Simulation summary

With hybrid DFT (HSE06), we obtain for a Si dangling bond (Si₂Ge back-bonds) near the interface of HfO2/SiO2 with Si0.75Ge0.25(001) strained to the Si lattice (0.5 Å into the Si0.75Ge0.25 from interface 1, its upper (001) face against SiO2) (remark: one site in one model; this method failed its lab check on Si and SiC) a defect transition level (0/-1) above E_V of Si0.75Ge0.25 of 0.57 eV, an E_CBM(Si0.75Ge0.25) − ε(0/-1) of 0.34 eV, a 0/-1 trap level above the valence band edge of amorphous SiO2 of 4.79 eV, an energy from the 0/-1 transition level up to the amorphous SiO2 CBM of 2.69 eV, a 0/-1 trap level above the valence band edge of amorphous HfO2 of 4.02 eV and an energy from the 0/-1 transition level up to the amorphous HfO2 CBM of 1.53 eV.
Calculations on interstitial H near the interface of pseudomorphic Si on Si0.75Ge0.25(001) (8.2 Å into the Si0.75Ge0.25 from interface 1, bonded to 2 Si at charge +1, bonded to 1 Si at charge -1) with DFT (r2SCAN) (remark: one site in one model; a metastable level in HSE06; the same calculation in HSE06 missed its lab check) yield a defect transition level (+1/0) above E_V of Si0.75Ge0.25 of 0.46 eV and a defect transition level (0/-1) above E_V of Si0.75Ge0.25 of 0.17 eV.
Calculations on interstitial H near the interface of SiO2 on Si0.75Ge0.25(110) strained to Si (0.6 Å into the Si0.75Ge0.25 from interface 2, bonded to 2 Si at charge +1, bonded to 1 Si at charge -1) with HISS (remark: one site in one model; the same calculation in HSE06 missed its lab check) yield a defect transition level (+1/-1) above E_V of Si0.75Ge0.25 of 0.69 eV.